DFT results

clean Mo(110), band of the bend of CH bonded to two C and two Mo (mixed with the C-C stretch of CH bonded to two C and Mo; the highest in wavenumber of 7 such; one mode per cell) at the reacting site after the step RuCp2 → Ru(C5H5)* + C5H5*, 1.1 nm² cell by DFT-PBEsol (remark: such values missed their lab check in r2SCAN+rVV10; the product may have lower forms) -> harmonic wavenumber 1307 cm-1
amorphous HfO2 between Ti3AlC(001) electrodes, O atom (bonded to 4 Hf at 2.04 to 2.56 Å; 3.2 Å from the defect's centre; 4.5 Å into the amorphous HfO2 from the electrode's outer plane) at F on O's site (1.8 Å into the amorphous HfO2 from the electrode's outer plane) in a stack by PBEsol ΔSCF on r2SCAN geometries (remark: atoms' shifts narrowly missed their lab check; one small model of the interface; the stack's own moments are left out; the shift's zero is unsure by a few tenths of an eV) -> core-level O 1s binding-energy shift (relative to the mean line 3 to 5.5 Å from the metal in the amorphous HfO2 without the defect) -0.20 eV, initial-state part of the O 1s shift (relative to the mean line 3 to 5.5 Å from the metal in the amorphous HfO2 without the defect) -0.24 eV, final-state (screening) part of the O 1s shift (relative to the mean line 3 to 5.5 Å from the metal in the amorphous HfO2 without the defect) 0.04 eV
aqueous-phase ligand exchange between [Sn(C₂H₃O₂)(OH)₃(H₂O)₂] and C₂H₄O₂ yielding [Sn(C₂H₃O₂)₂(OH)₂(H₂O)₂] + H₂O, ligand, in any protonation state: acetate by PBE0-D3(BJ)/SMD//B3LYP-D4 with 12 explicit outer waters (remark: not checked against measurements, and ωB97M-V/SMD's mean absolute error on binding constants is 2.5 log units) -> log10 of the equilibrium constant at 25 °C 0.3
monoclinic AlAu (space group P2₁/m), Cl interstitial (Clᵢ), having pushed one Au off its site, cell with β = 92° by DFT-r2SCAN (remark: may depend on the cell's size) -> relaxation volume (240-site supercell) 30.4 Å³, distance from the defect atom to the nearest Al atom 2.34 Å, Bader charge of the Cl defect atom -1.05 e